Simulation summary

PBEsol predicts that tetragonal intermetallic YInCu in I4mm has a density of states within about 0.2 eV of the Fermi energy of 0.701 states/eV per atom, a Fermi-surface average of v_F of 4.537 10⁵ m/s, a polycrystalline shear modulus in the Voigt-Reuss-Hill approximation of 36.57 GPa, a Young's modulus E in the Hill approximation of 94.25 GPa, a stiffness matrix element C11 of 100.6 GPa and a stiffness matrix element C12 of 54.61 GPa.